Compound & Symmetry & System & Theory & Remark & Result \\
\hline
Cl-terminated Si(001)-(2×1) & - & reaction SiH4(g) + Cl* → SiH3* + HCl(g) (exchange with a surface group; the two bonds swap partners) at a surface Si atom, 2.36 nm² cell & r²SCAN+rVV10 & other bonds change too & zero-point correction to the activation barrier (from the adsorbed state) -0.05 eV; zero-point correction to the transition-state energy (relative to the separated reactants) -0.02 eV; zero-point correction to the reaction energy (from the separated reactants to the separated products) -0.01 eV \\
aqueous Al-O scission with OH⁻ as the etching species (Al(OH)$_2$(H$_2$O)-OAl(OH)$_2$(H$_2$O) cluster for Al$_2$O$_3$) & - & 3 further explicit waters, etchant at 1 mol/L, hydrolysis & PBE0-D3(BJ)/SMD//B3LYP-D4 & this method missed its lab check; includes the metal's uptake of water; the metal may hold too few waters; forms with a further bridge, which can be much lower, were left out & Gibbs energy of the reactant complex relative to the separated reactants (25 °C) -60.1 kJ/mol; Gibbs energy of the transition state relative to the separated reactants (Al-O breaks, 25 °C) -29.2 kJ/mol; Gibbs energy of the product complex relative to the separated reactants (25 °C) -49.0 kJ/mol \\
amorphous In-Ga-Zn-O (In:Ga:Zn = 3:1:2) & - & O atom (neighbours Zn at 1.84 Å (which has 4 O), In at 2.10 Å (5 O), In at 2.13 Å (5 O); 3.04 Å from the defect) at an O vacancy holding one H (charge +1; as H on metal; the missing O was bonded to 2 In and 2 Zn; nearest metals Zn at 1.9 Å, In at 2.1 Å, In at 2.9 Å, Zn at 3.1 Å and Ga at 3.1 Å) & HSE06 ΔSCF on r²SCAN geometries & not checked against measurements; a learned potential made the glass; without the cell's charged background, about 0.2 eV higher per unit of positive charge & core-level O 1s binding-energy shift (relative to its element's mean in the defect-free film) -0.65 eV \\
bare α-Al2O3(0001) & - & ordered monolayer of the thiol C11H25NS (R-SH → RS* + H*, R = 11-aminoundecyl, H* on a surface anion), 2.56 molecules per nm², 1 per cell & rev-vdW-DF2 & this kind of calculation missed its lab check; such changes were mostly too negative & change in work function on coating (the step in the vacuum level, with no band bending) -0.22 eV \\
the reaction HCHO* → CH2* + O* on Al-terminated Al3Ta(110) & - & - & harmonic transition-state theory on rev-vdW-DF2 & this method missed its lab check on barriers & log10 of the forward rate constant in s⁻¹ (200 °C) 10.9; log10 of the forward rate constant in s⁻¹ (300 °C) 11.4; log10 of the forward rate constant in s⁻¹ (400 °C) 11.7; log10 of the backward rate constant in s⁻¹ (300 °C, per site at unit coverages) -1.8; log10 of the reaction probability per collision from the gas (300 °C) 0.0 \\
SiH$_2$Cl$_2$ on the Si-terminated (111) facet of TiSi$_2$ (C54 structure) after preadsorption of 3.7 N(CH$_3$)$_2$ per nm² & - & 1.36 nm² cell & RPBE//rev-vdW-DF2 & the same calculation in rev-vdW-DF2 missed its lab check on clean surfaces; an adsorbed state may be short-lived; it may split as it lands; it binds differently on the clean surface & change in adsorption energy from the clean surface (positive if weaker) -0.18 eV \\
reaction H$_2$O$_2$ + GeH(GeH$_3$)$_3$ → H$_2$O + Ge(OH)(GeH$_3$)$_3$ in aqueous solution & - & undissociated molecules at 1 mol/L in pure water, no explicit solvent & r²SCAN-D4/SMD//B3LYP-D4 & checked against only a few measurements & Gibbs energy of reaction at 25 °C -345.5 kJ/mol \\
OsAl & Pm$\bar{3}$m, No. 221 & hydrogen trapped by the aluminum vacancy, H next to 1 Os and 3 Al, one Os atom moved from its own site to a site of Al, including the vacancy's formation, H taken from H2 gas, removed Al referred to the pure element & r²SCAN+rVV10 on rescaled r²SCAN geometries & not checked against measurements & solution energy (without zero-point energy) 2.96 eV; solution energy (with zero-point energy from r2SCAN) 3.03 eV \\
the gas-phase reaction C6H5NH2 + Si(OCH3)(OSiH3)3 → CH3OH + Si(OSiH3)3(NHC6H5) & - & second reactant: a molecular model of a methoxy group; surface modeled: silica & ωB97M-V//ωB97X-D3(BJ) & not checked against measurements & reaction enthalpy at 298 K 39.7 kJ/mol; Gibbs energy of reaction at 100 °C and 1 bar 51.6 kJ/mol; Gibbs energy of reaction at 200 °C and 1 bar 54.5 kJ/mol; Gibbs energy of reaction at 300 °C and 1 bar 57.5 kJ/mol; Gibbs energy of reaction at 400 °C and 1 bar 60.4 kJ/mol \\
WZ GaN(0001) between (0001)-oriented zirconium plates with no voltage across them & - & 8 cation planes thick, hcp Zr strained to fit the film, single domain, planes counted from the interface that the polarization points away from & r²SCAN+rVV10 & not checked against measurements; an electrode reconstructed; an interface reacted & out-of-plane polar cation-anion offset in cation plane 1 3.47 Å; out-of-plane polar cation-anion offset in cation plane 2 0.65 Å; out-of-plane polar cation-anion offset in cation plane 3 0.66 Å; out-of-plane polar cation-anion offset in cation plane 4 0.65 Å; out-of-plane polar cation-anion offset in cation plane 5 0.66 Å; out-of-plane polar cation-anion offset in cation plane 6 0.65 Å \\
P4mm PbTiO$_3$(001) slab between two SrO-terminated SrRuO$_3$(001) electrodes held at the same potential & - & 17 cation planes thick, ending in TiO2, cubic perovskite SrRuO3 strained to fit the film, abrupt single-domain model, with Al in place of all the outermost cations at its top interface, polarized toward the top interface, planes counted from the interface that the polarization points away from & r²SCAN+rVV10 & not checked against measurements & out-of-plane polar cation-anion offset in cation plane 1 0.31 Å; out-of-plane polar cation-anion offset in cation plane 2 0.36 Å; out-of-plane polar cation-anion offset in cation plane 3 0.29 Å; out-of-plane polar cation-anion offset in cation plane 4 0.37 Å; out-of-plane polar cation-anion offset in cation plane 5 0.29 Å; out-of-plane polar cation-anion offset in cation plane 6 0.37 Å \\
a-SiO$_2$ with a surface OH coverage of 4.1 per nm² & - & tris(tert-butoxy)(hydroxy)silane adsorbed, 1.45 nm² cell & transition-state theory on ωB97M-V//r²SCAN+rVV10 & not checked against measurements; one patch of a glass that a learned potential made; the slab has a lower form & Arrhenius activation energy of molecular desorption (250 °C) 1.47 eV; log10 of the rate constant of molecular desorption in s⁻¹ (150 °C) 2.2; log10 of the rate constant of molecular desorption in s⁻¹ (250 °C) 5.6; log10 of the rate constant of molecular desorption in s⁻¹ (350 °C) 7.8; log10 of the rate constant of molecular desorption in s⁻¹ (450 °C) 9.5 \\